{"compound": "amorphous-phase InGaZnO4", "system": "O atom (bonded to 3 In and 1 Ga; 3.81 Å from the defect) at an O vacancy holding one H (charge -1; as H on metal; the missing O was bonded to 1 In and 3 Zn; nearest metals In at 1.4 Å, Zn at 2.2 Å, Zn at 2.4 Å, Zn at 3.0 Å and In at 3.2 Å)", "method": "r2SCAN", "remark": "not checked against measurements; a learned potential made the glass; metals trap two of the electrons, and in HSE06 such forms are almost never as stable as charge +1; includes a lasting rearrangement of the glass; without the cell's charged background, about 0.2 eV higher per unit of positive charge; with the core hole its sign may differ", "O 1s BE shift (initial state only) vs. mean O BE of the defect-free film [eV]": -0.05, "initial-state O 1s core-level binding energy shift relative to the same atom in the defect-free structure [eV]": -0.04}